Calculated properties

When V_C–V_Si in beta-SiC (3C polytype, charge -1, spin 1/2, about Cs symmetry, nucleus: C with 4 Si at 1.88 to 1.91 Å, 2.94 Å from the atom with the most spin) is calculated with DD-PBE0 on HSE06 geometries, the isotropic HFCC for ¹³C is 14.3 MHz, the dipolar ¹³C hyperfine coupling constant T (A∥ = a_iso + 2T) is 3.34 MHz and the local spin population from Voronoi analysis is 0.031 electrons.